First-principles data

At the r2SCAN level, rhombohedral Sr2LaCu2Si2S in R-3m, No. 166 shows a crystallographic density Dx of 4.70 g/cm³, an E_compound − E_competing phases of 15 meV per atom, an E_coh of 4.46 eV/atom and a DOS at EF of 0.22 per eV per atom.
At the r2SCAN level, trigonal LiSc2O3 in P-3m1, No. 164 shows a crystallographic density Dx of 3.84 g/cm³, an E_compound − E_competing phases of 86 meV per atom, an E_coh of 6.18 eV/atom and a DOS at EF of 0.22 per eV per atom.
According to r2SCAN+rVV10, rhombohedral Sb2Te3 in R-3m has a crystallographic density Dx of 6.33 g/cm³ and an E_coh of 2.75 eV/atom. As measured, it has a density of 6.57 g/cm³ and a cohesive energy of 2.53 eV per atom (heats of formation).
According to r2SCAN, rhombohedral LuScTe2 in R-3m, No. 166 has a crystallographic density Dx of 7.43 g/cm³, an E_compound − E_competing phases of 77 meV per atom, an E_coh of 4.47 eV/atom and a DOS at EF of 0.68 per eV per atom.
According to r2SCAN, rhombohedral YAlH6 in R-3m, No. 166 has a crystallographic density Dx of 3.00 g/cm³, an E_compound − E_competing phases of 36 meV per atom and an E_coh of 3.07 eV/atom.
At the r2SCAN level, SrRuO3 in Pnma shows a crystallographic density Dx of 6.48 g/cm³, an E_compound − E_competing phases of -19 meV per atom, an E_coh of 5.37 eV/atom and a DOS at EF of 0.24 per eV per atom. Experiment gives it a density of 6.484 g/cm³ (orthorhombic).
At the r2SCAN level, chalcopyrite ZnSiAs2 in I-42d shows a crystallographic density Dx of 4.71 g/cm³, an E_compound − E_competing phases of -107 meV per atom and an E_coh of 3.24 eV/atom. In experiments on ZnSiAs2 (I-42d), the density is 4.7 g/cm³ (chalcopyrite).
According to r2SCAN, tetragonal LaNiSi in I4_1md, No. 109 has a crystallographic density Dx of 6.11 g/cm³, an E_compound − E_competing phases of 26 meV per atom, an E_coh of 5.15 eV/atom and a DOS at EF of 0.80 per eV per atom.